[HSE06 on r2SCAN geometries] amorphous gallium zinc oxide with an atomic Ga:Zn ratio of 1:1, Zn atom (bonded to 3 O; to 4 O without the defect; 1.62 Å from the defect) at an O vacancy (charge 0; the missing O was bonded to 1 Ga and 2 Zn; nearest metals Ga at 1.5 Å, Zn at 1.6 Å, Zn at 1.8 Å, Zn at 2.9 Å and Zn at 3.8 Å) (remark: such values missed their lab check; a learned potential made the glass): electric quadrupole interaction constant C_Q(⁶⁷Zn) = 17.3 MHz
[r²SCAN] amorphous gallium zinc oxide with an atomic Ga:Zn ratio of 1:2, Zn atom (bonded to 4 O; 2.98 Å from the defect) at interstitial H (charge -1; as H on metal; nearest metals Zn at 1.7 Å, Ga at 1.8 Å, Ga at 2.7 Å, Zn at 2.8 Å and Zn at 3.0 Å) (remark: such values missed their lab check; a learned potential made the glass; usually not the lowest form at this charge; includes a lasting rearrangement of the glass): electric quadrupole interaction constant C_Q(⁶⁷Zn) = 25.5 MHz, EFG asymmetry parameter η = 0.77
[LAK on r2SCAN geometries] a-In–Ga–Zn–O with cation ratio In:Ga:Zn = 5:1:6, Zn atom (bonded to 4 O; 2.50 Å from the defect) at interstitial H (charge +1; as a hydroxyl; nearest metals Zn at 2.2 Å, In at 2.5 Å, Zn at 2.5 Å, In at 2.5 Å and In at 2.6 Å) (remark: such values missed their lab check; a learned potential made the glass): electric quadrupole interaction constant C_Q(⁶⁷Zn) = 18.4 MHz
[HSE06 on r2SCAN geometries] amorphous indium zinc oxide with an atomic In:Zn ratio of 1:3, Zn atom (bonded to 4 O; 3.89 Å from the defect) at an O vacancy (charge 0; the missing O was bonded to 3 In and 1 Zn; nearest metals In at 1.8 Å, In at 2.0 Å, Zn at 2.5 Å, In at 2.7 Å and In at 3.5 Å) (remark: such values missed their lab check; a learned potential made the glass; it may ionize in a larger cell): electric quadrupole interaction constant C_Q(⁶⁷Zn) = 27.2 MHz
[r2SCAN with semicore states] amorphous indium zinc oxide with an atomic In:Zn ratio of 1:5, Zn atom (bonded to 4 O at 1.93 to 2.05 Å), pristine structure from quench run 3 (remark: such values missed their lab check; a learned potential made the glass): electric quadrupole interaction constant C_Q(⁶⁷Zn) = -27.3 MHz
[HSE06 on r2SCAN geometries] amorphous Ga-Zn oxide (Ga:Zn = 1:5), Zn atom (bonded to 4 O; 3.81 Å from the defect) at an O vacancy holding one H (charge +1; as H on metal; the missing O was bonded to 4 Zn; nearest metals Zn at 1.6 Å, Zn at 2.0 Å, Zn at 2.1 Å, Zn at 2.9 Å and Zn at 3.5 Å) (remark: such values missed their lab check; a learned potential made the glass): electric quadrupole interaction constant C_Q(⁶⁷Zn) = 28.5 MHz
[LAK on r2SCAN geometries] a-In–Ga–Zn–O with cation ratio In:Ga:Zn = 1:3:6, Zn atom (bonded to 4 O; 3.77 Å from the defect) at an O vacancy holding one H (charge +1; as H on metal; the missing O was bonded to 1 Ga and 3 Zn; nearest metals Zn at 1.7 Å, Zn at 2.1 Å, Ga at 2.7 Å, Zn at 2.7 Å and Ga at 3.5 Å) (remark: such values missed their lab check; a learned potential made the glass): electric quadrupole interaction constant C_Q(⁶⁷Zn) = 24.0 MHz
[HSE06 on r2SCAN geometries] a-In–Ga–Zn–O with cation ratio In:Ga:Zn = 3:1:2, Zn atom (bonded to 5 O; 3.75 Å from the defect) at an O vacancy holding two H (charge 0; as two H on metals; the missing O was bonded to 2 In, 1 Ga and 1 Zn; nearest metals In at 2.0 Å, In at 2.2 Å, Ga at 2.3 Å, Zn at 2.8 Å and Ga at 3.3 Å) (remark: such values missed their lab check; a learned potential made the glass; includes a lasting rearrangement of the glass): electric quadrupole interaction constant C_Q(⁶⁷Zn) = 17.0 MHz